a free-standing (110) film of 10 cation layers cut from zinc blende (F-43m) AlN, indexed on a 4.4 × 4.4 × 4.4 Å cell, 2×2 cell, with 3 HF taken up on each face per 54 Å² cell / LDA on r2SCAN+rVV10 geometries (remark: not checked against measurements) / surface energy (mean of both faces, relative to the crystal and free HF at 0 K): -0.48 J/m2 / ΔE vs. bulk WZ (P63mc) + free HF at 0 K: -35.3 meV per cation / energy of the crystal that it was cut from relative to the bulk wurtzite (P63mc) phase: 45.3 meV per cation / binding energy per adsorbed HF relative to the pristine film (negative for favorable binding): -3.443 eV
reaction Cu(Cp)* + H* → Cu* + CpH* on Al-terminated θ-CuAl2(001) / harmonic transition-state theory on r2SCAN+rVV10//rev-vdW-DF2 (remark: the same calculation in rev-vdW-DF2 missed its lab check on barriers; the surface itself rearranges; the saddle is only one stage's, and another may be higher; DFT didn't follow the whole path) / 300 °C reverse rate constant per site at unit coverages, log10(k/s⁻¹): 3.4
gas-phase dissociation InMe2(OCH2CF3)⁺ → InMe(OCH2CF3)⁺ + CH3 / ωB97M-V//ωB97X-D3(BJ) (remark: not checked against measurements) / reaction energy for dissociation at 0 K: 0.61 eV
Co substituting for Ru at the metastable form of the coincidence interface of RuAl(110) with O-terminated α-quartz SiO2(0001), one solute atom per 1.26 nm², matched at 10:6 surface cells, rotated by 0°, SiO2 strained by 1.1% and -1% / RPBE (remark: the same calculation in r2SCAN missed its lab check; an idealized interface, with no sites tried inside the SiO2; the partner has distorted; the clean interface may be only metastable; the host has moments that may be an artifact; the interface was relaxed in a higher electronic state; the conductor would break within itself first; the fracture surfaces are metastable; the bare oxygen-rich face may have a lower form) / solute-induced change in the work of separation per solute atom in the Rice-Wang model, solute on the RuAl side after fracture (negative = embrittling): 0.29 eV